First-principles data

Compound  Symmetry  System  Theory  Atomic volume [Å³/atom]
ordered ZnS0.5Se0.5  P3m1  uniaxial [11-20] strain of +1%  DFT (LDA)  20.0